Within HSE06+D3(BJ)//r2SCAN+rVV10, a 2-atom W cluster on Si(100)-(2×1), with one NH2 and one H on each dimer, and every NH2 on the same side of the row (lowest form found, including any reaction with the surface) (remark: the same calculation in r2SCAN+rVV10 missed its lab check; may include a change of the surface itself; an atom lies within the surface; it reacts with the surface, and a lower structure may well be missing; the program warned about an electronic state) is found to have an E_bind per atom, free-atom reference (positive = stable) of 5.29 eV.